outward diffusion of N at the Sc-terminated ScSi(010) surface, axes c < a < b, 1.7 N atoms/nm², from its most stable site up to 2.15 Å deep to that on the surface; r2SCAN+rVV10 on rescaled rev-vdW-DF2 geometries (remark: not checked against measurements); overall barrier (without zero-point energy): 1.31 eV
Si0.5Ge0.5(100)-(2×1):H, one H per dimer atom, with an added O areal density of 3.3 nm⁻², recoil ejection of SiO from the surface, collective outward surface-normal recoil of 14.81 eV on SiO with its co-shared ligands, 3 Si-Ge and 1 O-Si substrate bonds, Si 3.54 Å below the highest atom, 1.22 nm² cell, 0 K, one trajectory; r2SCAN molecular dynamics; kinetic energy of the SiO along the normal (at 69.55 fs): 4.05 eV; kinetic energy of the SiO along the normal (at 80.13 fs): 4.03 eV; kinetic energy of the SiO along the normal (at 92.13 fs): 4.24 eV; kinetic energy of the SiO along the normal (at 104.11 fs): 4.08 eV; kinetic energy of the SiO along the normal (at 115.8 fs): 3.93 eV; kinetic energy of the SiO along the normal (at 127.72 fs): 3.90 eV
Sb (R-3m), (01-12) surface, A7 structure, 15.8 Å slab, relaxed in the 1×1 cell, cut between atomic planes 2.92 Å apart, for the Sb atom 0.10 Å below the outermost atom; DFT-r2SCAN (remark: may depend on the slab's thickness); outward displacement from the bulk site: -0.13 Å; lateral displacement from the bulk site: 0.40 Å; Bader charge: -0.02 e; shortest Sb-Sb distance: 2.876 Å
SrO-terminated tetragonal SrTiO3(001), hydroxylated and reconstructed, with bridging OH (two Sr each) and lattice OH, and Cl in place of 5.0 OH per nm², reaction OH(surface) + 1/2 Cl2(g) → Cl(surface) + 1/2 O2(g) + 1/2 H2(g), 1.21 nm² surface cell; rev-vdW-DF2//r2SCAN+rVV10 (remark: not checked against measurements; a rebuilt layer, which a real surface needn't reach); mean reaction energy (from zero up to this coverage): 0.83 eV
a-In–Ga–Zn–O with cation ratio In:Ga:Zn = 10:1:1, 13 O atoms (those within 4 Å of the defect) at an O vacancy (charge +2; the missing O was bonded to 2 In and 1 Zn; nearest metals Zn at 1.9 Å, In at 2.2 Å, In at 2.3 Å, In at 3.2 Å and In at 3.5 Å); DFT-r2SCAN (remark: not checked against measurements; a learned potential made the glass; without the cell's charged background, about 0.2 eV higher per unit of positive charge); mean initial-state O 1s binding-energy shift (relative to the same atoms without the defect): 0.29 eV
a-Ga-Zn-O (cation ratio Ga:Zn = 2:1), Ga atom (bonded to 4 O; 2.54 Å from the defect) at interstitial H (charge -1; as a hydroxyl; nearest metals Ga at 2.5 Å, Ga at 2.7 Å, Ga at 3.1 Å, Ga at 3.3 Å and Ga at 3.3 Å); LAK on r2SCAN geometries (remark: such values missed their lab check; a learned potential made the glass; metals trap two of the electrons; includes a lasting rearrangement of the glass); quadrupole coupling C_Q of ⁷¹Ga: 29.9 MHz
dissociation of adsorbed CH3OH into CH2OH* and H* on Ru(10-15) bearing 2.2 trimethylenemethane per nm², 1.35 nm² cell, tmm: trimethylenemethane; harmonic transition-state theory on rev-vdW-DF2 (remark: this method missed its lab check on clean surfaces' barriers; the layer rearranges into a lower form than its reference; the layer has a lower arrangement that the search missed; the barrier may be far too high, as the path may not begin at the reactant's lowest pose; counts from the reactant's rearranged layer; the top may be too high, as its layer is in a higher form than the reactant's; the search may have missed a lower arrangement of the layer); log10 of the forward rate constant in s⁻¹ (200 °C): 6.4; log10 of the forward rate constant in s⁻¹ (300 °C): 7.3; log10 of the forward rate constant in s⁻¹ (400 °C): 8.0; log10 of the backward rate constant in s⁻¹ (300 °C, per site at unit coverages): 3.9
clean (100) surface of MgO, C atom (in C4F5; bonded to 2 C and F; C-C 1.33 to 1.40 Å, C-F 1.44 Å) of reacted hexafluorobutadiene (split into C4F5 (on Mg and O) and F (on Mg)), surface coverage 0.71 nm⁻²; PBEsol ΔSCF on r2SCAN+rVV10 geometries (remark: its lab check passed, but had no case like this; other products may be lower); core-level C 1s binding energy (from the vacuum level of the adsorbate-free surface, calibrated to one measured line): 291.70 eV
SiH(CH3)3* → SiH(CH3)2* + CH3* elementary step on molybdenum (110) with 2.3 acac ligands per square nanometre, 1.75 nm² cell, acac: acetylacetonate; RPBE//rev-vdW-DF2 (remark: the layer has a lower arrangement that the search missed; only an estimate, as no saddle converged; the clean surface's cell may differ in width; further bonds break past the saddle); energy of the transition state less that on the clean surface, both relative to the gas: 1.01 eV
a-In-Zn-O (cation ratio In:Zn = 1:3), O atom (bonded to 3 In and 1 Zn; 3.28 Å from the defect) at an O vacancy holding two H (charge 0; as two H on metals; the missing O was bonded to 4 Zn; nearest metals Zn at 1.7 Å, Zn at 2.0 Å, Zn at 2.5 Å, Zn at 3.1 Å and Zn at 3.4 Å); DFT-r2SCAN (remark: such values missed their lab check; a learned potential made the glass; includes a lasting rearrangement of the glass); quadrupole coupling C_Q of ¹⁷O: 2.88 MHz; field-gradient asymmetry η: 0.65
a-In–Ga–Zn–O with cation ratio In:Ga:Zn = 5:1:6, In atom (with a share of the trapped electrons; neighbours O at 2.09, 2.25 and 2.32 Å; H at 2.21 Å; nearest metal In at 2.88 Å; 1.92 Å from the defect) at an O vacancy with one H 2.5 Å away (charge -1; as H on metal; the missing O was bonded to 3 In; the metals nearest to the vacant site are In at 1.9 Å, In at 2.2 Å, In at 2.4 Å, In at 2.5 Å and Ga at 3.6 Å); DFT-r2SCAN (remark: a learned potential made the glass; it may ionize in a larger cell; metals trap two of the electrons, and in HSE06 such forms are almost never as stable as charge +1; includes a lasting rearrangement of the glass); gain of s electrons in the atom's sphere (relative to the same atom without the defect): 0.16
pristine (0001) facet of hexagonal-phase La2O3, O atom (bonded to H and C, and to La of the surface; donating an H bond to O) of intact adsorbed hexafluoroacetylacetone (enol), surface coverage 0.83 nm⁻²; HSE06 ΔSCF on r2SCAN+rVV10 geometries (remark: not checked against measurements; a little less sure, as it converged slowly); core-level O 1s binding-energy shift (relative to O bonded to H and C in gaseous Hhfac): -3.03 eV
Si_Hf near the o-phase Hf0.5Zr0.5O2(100)/amorphous SiO2 heterointerface, 0.1 Å from interface 1 in a-SiO2, coordinated by 6 O; DFT-HSE06 (remark: one site in one model; a metastable level; includes a wider rearrangement of the stack; not converged with the cell's size; this method missed its lab check; includes rebonding); vertical level above valence band of orthorhombic Hf0.5Zr0.5O2 (charge -1 to 0): 3.61 eV; relaxation energy after the vertical transition (charge -1 to 0): 1.89 eV; mass-weighted displacement ΔQ between the charge states (0/-1): 6.7 amu^½ Å
glassy Nb2O5, reaction Nb-O + HCl → Nb-Cl + H-O of one molecule with one Nb-O bond, scission of a representative 1.9 Å bond, with 6 O around the attacked niobium and 3 Nb around the leaving oxygen, whose other bonds lie 106° and 131° from it; PBE0-D3(BJ) on r2SCAN+rVV10 geometries (remark: a learned potential made the glass; the molecule falls apart with no barrier; the attacked bond doesn't fully break); calculated gap of the cell at Γ (in the product): 4.94 eV
gas-phase adduct of Rh(NH2)F5 with NH3 preceding protonolysis to Rh(NH2)2F4 and HF, doublet spin state; PBE0-D3(BJ)//ωB97X-D3(BJ) (remark: not checked against measurements; spin-contaminated); enthalpy at 298 K relative to the separated reactants: -117.3 kJ/mol
CHC(O)CHCO(ads) → CC(O)CHCO(ads) + H(ads) on the Rh(100) surface; optB88-vdW//rev-vdW-DF2 (remark: the same calculation in rev-vdW-DF2 missed its lab check); activation barrier from the adsorbed reactant: 0.74 eV